Crystal & System & Functional & Remark & Fermi-referenced Rh 3d5/2 XPS binding energy calibrated to a single measured peak [eV] & Rh 3d5/2 CLS relative to the substrate component [eV] \\
\hline
bare Rh(111) & surface Rh atom (bonded to 9 Rh, and to P of the adsorbate; level with the adsorbate-free surface's top heavy atom; one of 2 alike) beside reacted PCl3 (split into P (on Rh) and 3 × Cl (on Rh)), coverage 1.01 per nm² & PBEsol ΔSCF on r2SCAN+rVV10 geometries & its lab check passed, but had no case like this; other products may be lower & 307.02 & -0.20 \\